DFT results

[r2SCAN+rVV10//rev-vdW-DF2] elementary step CH3C(CH2)OH* + * → CH3C(CH)OH* + H* on Ir(100) (remark: the same calculation in rev-vdW-DF2 missed its lab check): energy barrier for the surface reaction from the adsorbed initial state = 0.27 eV, TS energy vs. gas-phase reactant = -1.88 eV